HSE gives ZnMn(SeO4)2 in I-4m2, No. 119 a sizes of the largest moments within atomic spheres (Mn) of 4.34 μB.
r2SCAN+rVV10 predicts that Cs2Ba3Cu2Sb2S10 in C2/m, No. 12 has a quadrupole coupling size (Cu) of 13.5 MHz, a highest NQR line (Cu) of 7.76 MHz, a field gradient Vzz (Sb) of -27.6 ×10²¹ V/m², a field gradient's asymmetry (Sb) of 0.03, a quadrupole coupling size (Sb) of 362 MHz and a highest NQR line (Sb) of 109 MHz.
r2SCAN+U+rVV10 predicts that KAgFeCl5 in C2/c has an energy of formation of -1.24 eV/atom.
HSE gives Y2MgTe4 in C2/m, No. 12 a calculated band gap of 1.54 eV.
r²SCAN predicts that Ni14ZnAl in Amm2, No. 38 has a quadrupole coupling size (Al) of 3.43 MHz and a highest NQR line (Al) of 1.02 MHz.
r2SCAN+U+rVV10 gives KHgMnBr5 in C2/c, No. 15 a quadrupole coupling size (Mn) of 8.99 MHz and a highest NQR line (Mn) of 2.39 MHz.
r²SCAN predicts that MnFeRuGa in Cm, No. 8 has a states at the Fermi level per eV per atom of its element (Mn 3d) of 0.26, a states at the Fermi level per eV per atom of its element (Fe 3d) of 0.62, a states at the Fermi level per eV per atom of its element (Ru 4d) of 0.49, a states at the Fermi level per eV per atom of its element (Ga 4s) of 0.017 and a states at the Fermi level per eV per atom of its element (Ga 4p) of 0.16.
r2SCAN+rVV10 predicts that BaCuBi in P-6m2, No. 187 has an electrons per atom (filled shells, Bi 6p) of 4.6 and a band centre from the Fermi level (filled shells, Bi 6p) of -2.57 eV.
r2SCAN shifted to the HSE06 gap predicts that BaWN3 in C2/m, No. 12 has a refractive index at long wavelengths of 2.75, an electronic permittivity of 7.55, a refractive index at 589 nm of 3.49, a birefringence at long wavelengths of 0.702, a birefringence at 589 nm of 1.393 and an onset of direct absorption at 1 per μm of 2.10 eV.
r²SCAN predicts that AgSc(SeO3)2 in Pnma, No. 62 has an electron mass (along b) of 1.3 m_e, an electron mass (along c) of 2.4 m_e and an electron mass (along a) of 9.7 m_e.
r²SCAN predicts that PuNi4Au in F-43m, No. 216 has a nearest neighbours (Ni–Ni) of 2.44 Å, a nearest neighbours (Ni–Au) of 2.88 Å and a nearest neighbours (Pu–Ni) of 2.88 Å.
r2SCAN+U predicts that LiFeInF6 in P42nm has a volume of 12.2 Å³/atom.
r²SCAN gives CrRh2Zn in Fm-3m, No. 225 a volume of 13.4 Å³/atom.
r2SCAN+U gives CsGdMnO3 in Cmcm, No. 63 (remark: elastically unstable) an elastic constant (C11) of 135 GPa, an elastic constant (C12) of 18.0 GPa, an elastic constant (C13) of 34.5 GPa, an elastic constant (C22) of 41.1 GPa, an elastic constant (C23) of 27.3 GPa and an elastic constant (C33) of 145 GPa.
r²SCAN predicts that Ba2Pt6SiP in R-3m, No. 166 has a nearest neighbours (Pt–P) of 2.38 Å, a nearest neighbours (Pt–Si) of 2.45 Å and a nearest neighbours (Ba–Pt) of 3.31 Å.
r²SCAN gives Ac2MnSnS6 in P2_1/c, No. 14 a mean Bader basin volume (Mn) of 11.2 Å³, a mean Bader basin volume (Ac) of 24.0 Å³, a mean Bader basin volume (Sn) of 14.7 Å³ and a mean Bader basin volume (S) of 27.3 Å³.